Calculated properties

vdW-DF-cx gives tetragonal Au2Ca2BiSb (P-4m2, #115) a volume per atom of 26.6 Å3/atom.